First-principles data

LaAlSiH (P3m1) was studied in DFT-r2SCAN, where its magnetic moment per atom equals 0.00 μ_B/atom.
HgZn3O4 (P21) was studied in r2SCAN+rVV10, where its atomic volume equals 12.8 Å3/atom.